Simulation summary

1. HfPdGa2 in Cmcm: r2SCAN resistivity–mean free path product along the worst axis 24.8 ×10⁻¹⁶ Ω m²
2. Ti3Fe2Be in P4/mmm: r2SCAN resistivity–mean free path product along the worst axis 50.5 ×10⁻¹⁶ Ω m²
3. Ba3Pt2Ag2Zn4 in P-3m1: r2SCAN resistivity–mean free path product along the worst axis 46.7 ×10⁻¹⁶ Ω m²
4. ZrPtCuSi2 in I-4m2: r2SCAN resistivity–mean free path product along the worst axis 19.1 ×10⁻¹⁶ Ω m²
5. Mg3Ir2Si3 in Pnma: r2SCAN resistivity–mean free path product along the worst axis 60.5 ×10⁻¹⁶ Ω m²
6. Ag3ZnIn2 in C2/c: r2SCAN resistivity–mean free path product along the worst axis 16.8 ×10⁻¹⁶ Ω m²
7. Ca6GaSb2 in P-62m: r2SCAN+rVV10 resistivity–mean free path product along the worst axis 128 ×10⁻¹⁶ Ω m², spin polarization of the current 99 %
8. BaMg9Rh2 in I41/amd: r2SCAN resistivity–mean free path product along the worst axis 24.1 ×10⁻¹⁶ Ω m²
9. Hf3SnCN in P-3m1: r2SCAN resistivity–mean free path product along the worst axis 67.4 ×10⁻¹⁶ Ω m²
10. Sr2EuSe3 in P-3m1: r2SCAN+rVV10 resistivity–mean free path product along the worst axis 852 ×10⁻¹⁶ Ω m², spin polarization of the current 100 %
11. Sr2Rh3As4 in P4mm: r2SCAN resistivity–mean free path product along the worst axis 294 ×10⁻¹⁶ Ω m²
12. Ti2CoB2 in P4/mbm: r2SCAN resistivity–mean free path product along the worst axis 18.3 ×10⁻¹⁶ Ω m², spin polarization of the current 53 %
13. MgCrIr2 in P4/mmm: r2SCAN resistivity–mean free path product along the worst axis 130 ×10⁻¹⁶ Ω m²
14. Sr2MgPd4Zn3 in P-4m2: r2SCAN resistivity–mean free path product along the worst axis 22.2 ×10⁻¹⁶ Ω m²
15. Sr2Pd4In3Ga in P-4m2: r2SCAN resistivity–mean free path product along the worst axis 33.4 ×10⁻¹⁶ Ω m²
16. Co2IrNb4Se12 in C2/m: r2SCAN+rVV10 resistivity–mean free path product along the worst axis 869 ×10⁻¹⁶ Ω m²